Simulation summary

Ti(N(CH3)2)2 adsorbed on N/Ti-terminated TiN(100) by rev-vdW-DF2 => shortest interfacial Ti–N bond, adsorbate Ti to surface N 1.88 Å, shortest bond from adsorbate Ti to surface Ti 2.90 Å, shortest interfacial N–Ti bond, adsorbate N to surface Ti 2.33 Å, adsorbate Ti–N bond length 2.07 Å, adsorbate C–N bond length 1.47 Å